Calculated properties

r2SCAN gives tetragonal La2SbF2Cl (P4mm) an electron effective mass of 0.25 m_e.